Computed values

Task: estimate the optB88-vdW on rev-vdW-DF2 geometries result for an ordered monolayer of the amine C10H6F17N (R-NH2 → RNH2*, R = 1H,1H,2H,2H-perfluorodecyl) on bare Ag(111) (3.47 molecules per nm², 1 per cell) (remark: not checked against measurements).
Answer: monolayer formation energy per molecule from the uncoated substrate and the vapor (negative values favorable) -1.73 eV

Q: What does PBEsol on r2SCAN geometries give for a tungsten dopant on a molybdenum site (WMo) in Mo1 P1 [P-6m2, hexagonal] (chemical-potential range limited by precipitation of the pure elements or by vacancies forming spontaneously, without other compounds as competing phases) (remark: not checked against measurements)?
A: The defect formation energy of dissolved W, Mo-rich chemical potentials, bulk W reference is 0.50 eV and the defect formation energy of dissolved W, P-rich chemical potentials, bulk W reference is -1.02 eV.